Computed values

InGaZnO4 (amorphous, quench rate = 270 K/ps), Zn atom (bonded to 4 O at 1.97 to 2.06 Å), undefected host, quenched structure no. 4
functional: HSE06 on r²SCAN geometries
remark: such values missed their lab check; a learned potential made the glass
⁶⁷Zn quadrupolar coupling constant C_Q: 17.4 MHz

Si-H-terminated α-cristobalite SiO2(101) (4.9 groups/nm²), reaction MoOCl4 → MoOCl4* (with its Mo=O added across a bond of the surface's Si, which opens), A = 1.63 nm², P = 10 Pa
functional: transition-state theory on rev-vdW-DF2//r²SCAN+rVV10
remark: this method missed its lab check on sticking probabilities; with estimated vibrations
log10[k(250 °C)/s⁻¹] for the adsorbed precursor state reacting: -2.6

a vacancy of O at the head-to-tail 90° domain wall on (011) in polar orthorhombic (Pca21) HfO2, a twin that exchanges b and c, by the operation (a,c,b), charge +2, defect at (0.25, 0.75, 0.75) of the non-polar parent's cell, 3-fold O site, one defect per 74 Å² of wall
functional: HSE06 on r²SCAN+rVV10 geometries
remark: not checked against measurements; the periodic cell distorts the wall's potential step; a lower state, in which the wall leaves or distant rows reverse, isn't counted; the wall slides freely from some places; uncorrected for its images' field, which can attract the wall
binding energy of the defect to the domain wall, positive for attraction: 0.795 eV

Si(100)-(2×1):H with one H on each dimer atom, etch step (*Si)2(*SiH)SiF + HF(g) + NH3(g) → (*Si)2SiF2 + *SiH2 + NH3(g) (HF breaking the Si-Si dimer bond, with NH3 as the proton's relay), surface unit cell of 1.18 nm²
functional: RPBE//r²SCAN+rVV10
remark: r2SCAN+rVV10 missed its lab check on barriers; a higher saddle may lie on the way; the saddle covers only a later part of the step; the saddle covers only part of the step
reverse activation energy from the adsorbed products: 1.25 eV

hcp Ru(0001) with 7.9 F atoms per nm², deposited at random and annealed, mean of 2 samples, 101 Å² surface cell
functional: r²SCAN + Boltzmann transport
remark: this method missed its lab check
diffuse scattering fraction 1 - p (0 for specular scattering): 0.492
resistivity size-effect coefficient per surface, Δρ × t, thick-film limit: 3.52 μΩ cm nm